## monoclinic ZrO2, Pd(Zr), charge +1, spin 1/2, about C1 symmetry, nucleus: Zr with 7 O at 2.05 to 2.36 Å, 2.36 Å from the atom with the most spin
HSE06 hybrid DFT results
remark: hardly checked against measurements for such a metal; a lower, rearranged state exists; the isotropic part lacks core polarization
⁹¹Zr dipolar hyperfine term T (A∥ = a_iso + 2T): 0.40 MHz